{"compound": "La10Ge3Te3", "space_group": "P-62m", "method": "r²SCAN", "plasma frequency [eV]": 2.15, "rms Fermi velocity ⟨v_F²⟩^(1/2) [×10⁵ m/s]": 3.02, "product of resistivity and mean free path [×10⁻¹⁶ Ω m²]": 38.2, "smallest intraband plasma frequency [eV]": 1.65, "maximum plasma frequency [eV]": 2.89, "ρ0λ along the best axis [×10⁻¹⁶ Ω m²]": 24.7}
{"compound": "Ti2AlSi3", "space_group": "#38", "method": "r²SCAN", "reflectance at 450 nm [%]": 51, "reflectance at 550 nm [%]": 49, "reflectance at 633 nm [%]": 50, "reflectance at 650 nm [%]": 51}